Calculated properties

Task: estimate the DD-PBE0 on HSE06 geometries result for the C–Cu complex ($\mathrm{C_{O}}$–$\mathrm{Cu_{i}}$) in corundum (Al$_{2}$O$_{3}$) (charge 0, spin 1/2, about C1 symmetry, nucleus: O with 4 Al at 1.88 to 2.12 Å and 1 Cu at 2.06 Å, 2.06 Å from the atom with the most spin).
Answer: isotropic ¹⁷O hyperfine coupling a -35.6 MHz, axial ¹⁷O hyperfine coupling b (A∥ = a + 2b) -7.98 MHz, quadrupole coupling eQVzz/h of ¹⁷O 1.44 MHz and net spin on the atom (in its Voronoi cell) 0.042 electrons

Task: estimate the DFT-HSE06 result for the F–Ge complex (FO–GeZr) in monoclinic ZrO$_{2}$ (charge 0, spin 1/2, on the O site with 3 Zr at a mean 2.09 Å, about C1 symmetry, nucleus: O with 3 Zr at 2.11 to 2.19 Å, 2.43 Å from the atom with the most spin) (remark: this charge is never the stable one).
Answer: isotropic ¹⁷O hyperfine coupling a -33.2 MHz, axial ¹⁷O hyperfine coupling b (A∥ = a + 2b) -7.68 MHz, quadrupole coupling eQVzz/h of ¹⁷O -0.32 MHz, field-gradient asymmetry η 0.74, net spin on the atom (in its Voronoi cell) 0.057 electrons and net s spin on the atom (in its PAW sphere) 0.004 electrons

Q: What does r2SCAN on HSE06 geometries give for Si on Hf's site next to interstitial O in HfO2 (space group Pca21) (charge -1, spin 1/2, about C1 symmetry, nucleus: O with 1 O at 1.98 Å and 3 Hf at 2.03 to 2.19 Å, 1.98 Å from the atom with the most spin) (remark: this charge is never the stable one; the electron may be partly the host's own; in a test radical the isotropic part was over 25% off the all-electron value)?
A: The isotropic ¹⁷O hyperfine coupling a is -84.6 MHz and the axial ¹⁷O hyperfine coupling b (A∥ = a + 2b) is -74.2 MHz.

Task: estimate the r2SCAN on HSE06 geometries result for an Au dopant on a Hf site (AuHf) in ordered Hf$_{0.5}$Zr$_{0.5}$O$_{2}$ (space group Pc) (polar orthorhombic phase, Hf and Zr in alternate (001) planes, charge -2, spin 1/2, about C1 symmetry, nucleus: O with 1 Zr at 2.07 Å, 1 Hf at 2.08 Å and 1 Au at 2.09 Å, 2.09 Å from the atom with the most spin) (remark: in a test radical the isotropic part was over 25% off the all-electron value).
Answer: isotropic ¹⁷O hyperfine coupling a -67.2 MHz and axial ¹⁷O hyperfine coupling b (A∥ = a + 2b) -17.4 MHz